1. the reaction CH3C(O)O* → CH2C(O)O* + H* on Mo(110): harmonic transition-state theory on rev-vdW-DF2 (remark: this method missed its lab check on barriers) log10 of the forward rate coefficient in s⁻¹ at 200 °C 7.0, log10 of the forward rate coefficient in s⁻¹ at 300 °C 8.0, log10 of the forward rate coefficient in s⁻¹ at 400 °C 8.7, log10 of the reverse reaction rate per site in s⁻¹ at unit coverages and 300 °C 5.3